2H-silicon carbide [P6₃mc, hexagonal], Hᵢ defect, under the most favorable growth conditions for the defect
functional: r2SCAN with HSE06 band edges
defect formation energy with EF halfway between the VBM and CBM: 3.00 eV

Ba₃As₂P₄O₁₆ [C2/c, monoclinic], Ge_As defect, under the most favorable growth conditions for the defect
functional: r2SCAN with HSE06 band edges
defect formation energy with EF halfway between the VBM and CBM: 1.32 eV

4H-tin(IV) sulfide, Eu_Sn defect, under the most favorable growth conditions for the defect
functional: r2SCAN+rVV10 with HSE06 band edges
defect formation energy with EF halfway between the VBM and CBM: 2.15 eV

Tm₄O₇BCl [P2₁/c, monoclinic], S_Cl defect, under the most favorable growth conditions for the defect
functional: r2SCAN with HSE06 band edges
defect formation energy with EF halfway between the VBM and CBM: 0.41 eV